Computed values

[hybrid DFT (HSE06)] Nb₅S₄(101) surface (I4/m, No. 87), 12.5 Å thin film: density of electronic states g(E) within roughly 0.2 eV on either side of the Fermi level = 0.376 states/eV per atom
[DFT (PBEsol)] beta-niobium hemicarbide, In-on-Nb substitution, substitution level 1/18: ΔE_sub = 3.17 eV
[DFT-LDA] Hf₄Te₃SeH₄I₄ (R3m, No. 160) (remark: doubtful: it includes the strain energy of another functional's geometry): heat of formation = -1.03 eV atom⁻¹
[BLYP] Ruddlesden-Popper Ba2ZrO4 (I4/mmm), Rb substituting for Ba, 1 in 10 (remark: doubtful: it includes the strain energy of another functional's geometry): ΔE_sub = 4.04 eV
[MS1] Hf2Pt2GaBi (I-42d), (110) surface, 8.9 Å film (remark: doubtful: it includes the strain energy of another functional's geometry): E_surf = 1.72 J/m²
[r2SCAN50] CsAuNH₃ (C2/c, No. 15): calculated largest gap near EF = 2.448 eV, calculated electronic gap between occupied and empty levels = 2.448 eV
[DFT (PBEsol)] Ti₂Pd₂Ag, (100)-oriented film, roughly 15 angstroms thick, using the ordered phase's crystallographic axes, outermost palladium atoms replaced by copper: work function φ = 3.88 eV
[vdW-DF3-opt2] Hf2NiCu3Al2 (P3m1), Sc substituting for Hf (14-fold site), 1 in 8: density of electronic states g(E) within roughly 0.4 eV on either side of the Fermi level = 0.461 states/eV per atom